Calculated properties

Crystal & Symmetry & System & Theory & Remark & Result \\
\hline
Ti₃Pt₂NiSi₃ & Cc, no. 9 & - & SCAN+rVV10 & doubtful & hole mass (harmonic mean over directions) 0.895 m_e \\
Ta₄Rh₅P₅ & I4̄, no. 82 & at a pressure of 4 GPa & GGA-PBEsol & doubtful & hole mass (harmonic mean over directions) 1.755 m_e \\
AgCdSbS4 & C2 & C2 order & r²SCAN & - & hole mass (harmonic mean over directions) 1.869 m_e; energy relative to the I-4 order 160.7 meV/atom \\
Mg6GeO8 & Fm-3m & -0.8% biaxial strain in the (001) plane & r2SCAN+rVV10 & doubtful & hole mass (harmonic mean over directions) 1.577 m_e \\
half-Heusler TiPtGe & F-43m & -1.2% biaxial strain in the (110) plane & GGA-PBEsol & - & hole mass (harmonic mean over directions) 0.667 m_e; energy relative to the unstrained cell 4.912 meV/atom; mean in-plane stress, positive in tension -3.600 GPa \\
CuCd2InS4 & Cm & - & r²SCAN & doubtful: the gap is so narrow that the bands may be inverted & hole mass (harmonic mean over directions) 0.281 m_e \\
SnGeSTe & Pm, no. 6 & -3% uniaxial strain parallel to [010] & TPSS & doubtful: the gap is so narrow that the bands may be inverted & hole mass (harmonic mean over directions) 0.316 m_e \\
HgZn₆Se₇ & R3m, no. 160 & - & GGA-PBEsol & - & hole mass (harmonic mean over directions) 0.206 m_e; shear modulus (Hill average) 25.66 GPa; Young's modulus (Hill average) 67.68 GPa; elastic constant C11 100.9 GPa; elastic constant C12 43.42 GPa \\